[r²SCAN] Ba4Dy2Cu6NiO15 in Amm2, #38: cell volume per atom = 13.3 Å³ per atom
[GGA-PBEsol] Hf3Nb2Al3 in P6_3/mcm, #193: cell volume per atom = 18.4 Å³ per atom
[r²SCAN] Bi15Mg32SbO72 in P3: cell volume per atom = 11.4 Å³ per atom
[r²SCAN+rVV10] MgBi2 in C2/m, #12: cell volume per atom = 28.6 Å³ per atom
[r²SCAN] MoOsZn4 in F-43m, #216: cell volume per atom = 13.3 Å³ per atom
[r²SCAN0] BiMg15Si8O32 in R-3m, #166: cell volume per atom = 9.6 Å³ per atom
[r²SCAN] Sr3Nb2O7 in I4/mmm, #139: cell volume per atom = 14.0 Å³ per atom
[r²SCAN] KIn5S7 in P21/m: cell volume per atom = 23.6 Å³ per atom
[r²SCAN+rVV10] LiZr2Te4 in P2/m, #10: cell volume per atom = 27.7 Å³ per atom
[r²SCAN] Zr2CuAl5 in Pbam: cell volume per atom = 16.6 Å³ per atom
[r²SCAN+U] Cu5O2(AsO4)2 in P-1: cell volume per atom = 11.6 Å³ per atom
[r²SCAN] Ag2CuPSe4 in I-4, #82: cell volume per atom = 23.3 Å³ per atom
[HSE06] Sr5Si2N6 in C2/c, #15: cell volume per atom = 16.5 Å³ per atom
[r²SCANh] Ag16Ga15AsTe8S24 in P1, #1: cell volume per atom = 23.6 Å³ per atom
[r²SCAN] RbCu4Se3 in P4/mmm, #123: cell volume per atom = 20.1 Å³ per atom
[r²SCAN+rVV10] ThCr2Si2-type SrPd2Sb2: cell volume per atom = 23.4 Å³ per atom
[r²SCAN] MoAl2 in Fddd, #70: cell volume per atom = 15.2 Å³ per atom
[r²SCAN] Sr2Rh2Si in C2/c: cell volume per atom = 22.6 Å³ per atom
[r²SCAN+U] Zn15NiV16O48 in P1, #1: cell volume per atom = 10.6 Å³ per atom
[r²SCAN+rVV10] CrSeBr in Pmmn, #59: cell volume per atom = 23.6 Å³ per atom
[r²SCAN] Sc6SbS4 in Cmcm, #63: cell volume per atom = 19.4 Å³ per atom
[HSE06] Lu6WO12 in R-3, #148: cell volume per atom = 12.9 Å³ per atom
[r²SCAN] PbTi2SnO6 in Amm2, #38: cell volume per atom = 13.4 Å³ per atom
[r²SCAN] Ba5Cu40P20Cl in I4/m, #87, spin-unpolarized: cell volume per atom = 15.4 Å³ per atom